{"compound": "CoFe3", "space_group": "No. 123", "system": "+1.5% (001) biaxial strain", "method": "GGA-PBEsol", "out-of-plane strain ε⊥ for the (001) orientation [%]": -1.614}
{"compound": "Li2TaPO6", "space_group": "R-3", "method": "GGA-PBE", "Hill shear modulus [GPa]": 125.0, "Hill-averaged Young's modulus [GPa]": 305.4, "elastic stiffness coefficient c11 [GPa]": 340.1, "elastic stiffness coefficient c12 [GPa]": 55.89, "elastic stiffness coefficient c13 [GPa]": 137.0}